Calculated properties

the reaction Mo(CH2CHCH2)4* + H* → Mo(CH2CHCH2)3* + CH3CHCH2* on Mo(110)
functional: RPBE//rev-vdW-DF2
remark: a lower path, on which other bonds change too, may exist; only an estimate, as no saddle converged; further bonds break past the saddle
Ea relative to separately adsorbed reactants: 1.36 eV

reaction Ir(acac)(CO)2* + O* → Ir(CH3C(O)CC(CH3)O)(CO)2* + OH* on Ir(111) precovered with 5.0 O per nm², 1.61 nm² cell, acac: acetylacetonate
functional: RPBE//rev-vdW-DF2
Ea relative to separately adsorbed reactants: 2.44 eV